Computed values

Compound, Space group, System, Functional, Electron affinity χ [eV]
monoclinic strontium orthogermanate(011), P2_1/c, "terminated by O over O, O and Ge, from the bulk band edges", HSE06 hybrid DFT, 1.82
monoclinic Cu2NiSiO5(11-1), C2/m, "terminated by Cu over Cu and O, from the bulk band edges", HSE06 hybrid DFT, 3.31